BaMg2Bi2 (space group P-3m1, trigonal) by r2SCAN+rVV10 => magnetization M 0.00 μB/atom
Na2MgS2 (space group P3m1, trigonal) by r2SCAN+rVV10 => magnetization M 0.00 μB/atom
Ca3BiBr3 (space group Pm-3m, cubic) by r2SCAN+rVV10 => magnetization M 0.00 μB/atom
HfPtSn (space group F-43m) by r2SCAN meta-GGA => magnetization M 0.00 μB/atom
YNiAl4 (space group Cmcm) by r2SCAN meta-GGA => magnetization M 0.00 μB/atom
WOs3B4 (space group P-6m2, hexagonal) by r2SCAN meta-GGA => magnetization M 0.00 μB/atom
Dy2GeMoO8 (space group I-4m2, tetragonal) by r2SCAN meta-GGA (remark: 4f moments left out) => magnetization M 0.00 μB/atom
Zr2Pd2P3 (space group R-3m) by r2SCAN meta-GGA => magnetization M 0.00 μB/atom